First-principles data

DFT-PBEsol run on structurally amorphous Co50W50, melt-quenched, begun with parallel moments (remark: a learned potential made the glass) finished: smallest distance between two cobalt atoms = 2.16 Å, closest Co···W contact = 2.25 Å, smallest distance between two tungsten atoms = 2.49 Å